{"compound": "2H-AlN", "system": "N self-interstitial, net spin 1 μB at charge 0 and 0 μB at charge -1", "method": "r2SCAN", "remark": "other motions may carry the capture; such barriers missed their lab check, and real ones can be far lower", "Marcus barrier for electron capture in charge state 0 [eV]": 0.51}
{"compound": "monoclinic HfO2", "system": "W–vacancy complex (W_Hf–Va_Hf), net spin 2 μB at charge +2 and 1 μB at charge +1", "method": "DD-r2SCAN", "remark": "the same atoms are lower as another defect; the pair isn't bound at some charges; such barriers missed their lab check, and real ones can be far lower", "Marcus barrier for electron capture in charge state +2 [eV]": 2.03}
{"compound": "bixbyite In2O3", "system": "Ga–vacancy complex (Ga_In–Va_In), on the In site with 6 O neighbours at a mean 2.19 Å and the In site with 6 O neighbours at a mean 2.19 Å, net spin 0 μB at charge -1 and 1 μB at charge -2, in a metastable form at charge -1", "method": "HSE06", "remark": "a lower electronic state was found; one charge is never the lowest (negative U); one vibration describes it poorly; the host also self-traps holes; from an extrapolated curve; such barriers missed their lab check, and real ones can be far lower", "activation barrier for capture of a hole at charge -2, Marcus model [eV]": 0.07}
{"compound": "alpha-Al2O3", "space_group": "R-3c", "system": "Hg on Al's site, net spin 0 μB at charge -1 and 1 μB at charge -2", "method": "DD-r2SCAN", "remark": "such barriers missed their lab check, and real ones can be far lower", "Marcus barrier for electron capture in charge state -1 [eV]": 0.01}
{"compound": "rutile TiO2", "system": "substitutional Pd on the Ti site, net spin 0 μB at charge 0 and 1 μB at charge -1", "method": "DD-r2SCAN", "remark": "depends on the cell's size; such barriers missed their lab check, and real ones can be far lower", "Marcus barrier for electron capture in charge state 0 [eV]": 0.12}
{"compound": "rutile GeO2", "space_group": "P42/mnm", "system": "Ga on Ge's site, net spin 1 μB at charge 0 and 0 μB at charge -1", "method": "HISS", "remark": "from an extrapolated curve; such barriers missed their lab check, and real ones can be far lower", "Marcus barrier for electron capture in charge state 0 [eV]": 1.19, "classical hole-capture energy barrier from the crossing of the configuration-coordinate curves, initial charge -1 [eV]": 0.07, "activation barrier for capture of a hole at charge -1, Marcus model [eV]": 0.07}
{"compound": "monoclinic ZrO2", "space_group": "P21/c", "system": "interstitial C, net spin 0 μB at charge +4 and 1 μB at charge +3, in a metastable form at charge +4", "method": "r2SCAN", "remark": "one charge is never the lowest (negative U); such barriers missed their lab check, and real ones can be far lower", "Marcus barrier for electron capture in charge state +4 [eV]": 0.01}
{"compound": "4H-SiC", "system": "Mg–C complex (Mg_Si–C_i), on the quasi-cubic site of Si, net spin 0 μB at charge 0 and 1 μB at charge -1", "method": "DD-r2SCAN", "remark": "other motions may carry the capture; such barriers missed their lab check, and real ones can be far lower", "Marcus barrier for electron capture in charge state 0 [eV]": 0.21}
{"compound": "hexagonal La2O3", "system": "substitutional C on the O site, net spin 1 μB at charge +1 and 2 μB at charge 0, in a metastable form at charge +1", "method": "HSE06", "remark": "one charge is never the lowest (negative U); a lower electronic state was found; such barriers missed their lab check, and real ones can be far lower", "Marcus barrier for electron capture in charge state +1 [eV]": 2.47}
{"compound": "β-Ga2O3", "space_group": "C2/m", "system": "substitutional Mo on the Ga site, on the Ga site with 6 O neighbours at a mean 2.00 Å, net spin 0 μB at charge +3 and 1 μB at charge +2, in a metastable form at charge +3", "method": "HISS", "remark": "such barriers missed their lab check, and real ones can be far lower", "Marcus barrier for electron capture in charge state +3 [eV]": 1.49}
{"compound": "Hf1 O4 Zr1", "space_group": "Pc", "system": "substitutional Rh on the Hf site, net spin 0 μB at charge -3 and 1 μB at charge -4, in a metastable form at charge -3", "method": "HISS", "remark": "it has rearranged away from the named sites; a lower electronic state was found; one charge is never the lowest (negative U); the host also self-traps holes; such barriers missed their lab check, and real ones can be far lower", "activation barrier for capture of a hole at charge -4, Marcus model [eV]": 2.39}
{"compound": "zinc-blende GaAs", "space_group": "F-43m", "system": "Cu on Ga's site, net spin 2 μB at charge 0 and 1 μB at charge -1", "method": "r2SCAN", "remark": "depends on the cell's size; such barriers missed their lab check, and real ones can be far lower", "activation barrier for capture of a hole at charge -1, Marcus model [eV]": 0.08}
{"compound": "wurtzite GaN", "space_group": "P63mc", "system": "Fe on Ga's site next to a vacancy of N, net spin 5 μB at charge +3 and 4 μB at charge +2, in a metastable form at charge +2", "method": "DD-r2SCAN", "remark": "the carrier moves to other atoms on the way, and a lower barrier may exist; such barriers missed their lab check, and real ones can be far lower", "Marcus barrier for electron capture in charge state +3 [eV]": 1.32}
{"compound": "zinc-blende AlAs", "space_group": "F-43m", "system": "Al on As's site, net spin 3 μB at charge +1 and 2 μB at charge 0", "method": "HISS", "remark": "the carrier changes its orbital on the way; such barriers missed their lab check, and real ones can be far lower", "Marcus barrier for electron capture in charge state +1 [eV]": 0.87, "classical hole-capture energy barrier from the crossing of the configuration-coordinate curves, initial charge 0 [eV]": 0.39, "activation barrier for capture of a hole at charge 0, Marcus model [eV]": 0.26}
{"compound": "diamond-cubic Ge", "system": "B–N complex (B_Ge–N_Ge), net spin 2 μB at charge -2 and 1 μB at charge -3", "method": "HSE06", "remark": "one charge is never the lowest (negative U); the spin is unsure; a lower electronic state was found; it has rearranged away from the named sites; the pair isn't bound at some charges; such barriers missed their lab check, and real ones can be far lower", "Marcus barrier for electron capture in charge state -2 [eV]": 0.00, "activation barrier for capture of a hole at charge -3, Marcus model [eV]": 0.34}
{"compound": "tetragonal SrTiO3", "system": "substitutional Co on the Ti site, net spin 1 μB at charge 0 and 2 μB at charge -1, in a metastable form at charge -1", "method": "DD-r2SCAN", "remark": "the spin is unsure; a lower electronic state was found; depends on the cell's size; may include a distortion of the host itself; such barriers missed their lab check, and real ones can be far lower", "Marcus barrier for electron capture in charge state 0 [eV]": 0.35, "classical hole-capture energy barrier from the crossing of the configuration-coordinate curves, initial charge -1 [eV]": 0.02, "activation barrier for capture of a hole at charge -1, Marcus model [eV]": 0.01}
{"compound": "cubic Y2O3", "space_group": "Ia-3", "system": "Sb on Y's site, on the Y site with 6 O neighbours at a mean 2.28 Å, net spin 0 μB at charge 0 and 1 μB at charge -1, in a metastable form at charge -1", "method": "r2SCAN", "remark": "one charge is never the lowest (negative U); the host also self-traps holes; from an extrapolated curve; such barriers missed their lab check, and real ones can be far lower", "activation barrier for capture of a hole at charge -1, Marcus model [eV]": 0.84}
{"compound": "hexagonal BN", "system": "antisite N on the B sublattice, net spin 0 μB at charge 0 and 1 μB at charge -1", "method": "DD-r2SCAN", "remark": "a lower electronic state was found; the same atoms are lower as another defect; other motions may carry the capture; one vibration describes it poorly; from an extrapolated curve; such barriers missed their lab check, and real ones can be far lower", "activation barrier for capture of a hole at charge -1, Marcus model [eV]": 0.87}
{"compound": "wurtzite ZnO", "space_group": "P63mc", "system": "Mg on Zn's site next to a vacancy of O, net spin 1 μB at charge +1 and 0 μB at charge 0", "method": "r2SCAN", "remark": "one charge is never the lowest (negative U); the pair isn't bound at some charges; from an extrapolated curve; such barriers missed their lab check, and real ones can be far lower", "Marcus barrier for electron capture in charge state +1 [eV]": 0.01, "classical hole-capture energy barrier from the crossing of the configuration-coordinate curves, initial charge 0 [eV]": 0.04, "activation barrier for capture of a hole at charge 0, Marcus model [eV]": 0.04}
{"compound": "cubic GaP", "system": "substitutional As on the Ga site, net spin 0 μB at charge 0 and 1 μB at charge -1", "method": "HISS", "remark": "other motions may carry the capture; from an extrapolated curve; such barriers missed their lab check, and real ones can be far lower", "activation barrier for capture of a hole at charge -1, Marcus model [eV]": 1.32}
{"compound": "α-quartz SiO2", "system": "F–S complex (F_O–S_O), net spin 1 μB at charge 0 and 0 μB at charge -1, in a metastable form at charge 0", "method": "DD-r2SCAN", "remark": "it has rearranged away from the named sites; one charge is never the lowest (negative U); other motions may carry the capture; the carrier moves to other atoms on the way, and a lower barrier may exist; one vibration describes it poorly; such barriers missed their lab check, and real ones can be far lower", "activation barrier for capture of a hole at charge -1, Marcus model [eV]": 1.05}
{"compound": "diamond cubic Si", "space_group": "Fd-3m", "system": "As–Si complex (As_Si–Si_i), net spin 0 μB at charge +1 and 1 μB at charge 0", "method": "r2SCAN", "remark": "it has rearranged away from the named sites; one vibration describes it poorly; such barriers missed their lab check, and real ones can be far lower", "Marcus barrier for electron capture in charge state +1 [eV]": 0.14, "classical hole-capture energy barrier from the crossing of the configuration-coordinate curves, initial charge 0 [eV]": 0.04, "activation barrier for capture of a hole at charge 0, Marcus model [eV]": 0.02}
{"compound": "zinc-blende ZnSe", "space_group": "F-43m", "system": "substitutional Sn on the Zn site, net spin 0 μB at charge +2 and 1 μB at charge +1", "method": "r2SCAN", "remark": "such barriers missed their lab check, and real ones can be far lower", "Marcus barrier for electron capture in charge state +2 [eV]": 0.20, "classical hole-capture energy barrier from the crossing of the configuration-coordinate curves, initial charge +1 [eV]": 0.07, "activation barrier for capture of a hole at charge +1, Marcus model [eV]": 0.05}
{"compound": "rutile SnO2", "system": "substitutional Ni on the Sn site, net spin 0 μB at charge 0 and 1 μB at charge -1, in a metastable form at charge -1", "method": "HISS", "remark": "a lower electronic state was found; such barriers missed their lab check, and real ones can be far lower", "Marcus barrier for electron capture in charge state 0 [eV]": 0.57, "classical hole-capture energy barrier from the crossing of the configuration-coordinate curves, initial charge -1 [eV]": 0.08, "activation barrier for capture of a hole at charge -1, Marcus model [eV]": 0.06}